DFT results

At the r2SCAN+D3(BJ)-ATM level, V_In⁰ in InAgGeSe₄ (I4̄) (35-atom host supercell) shows a net magnetic moment of the simulation cell (spin only) of 1 Bohr magnetons and a maximum local spin moment of 0.264 Bohr magnetons.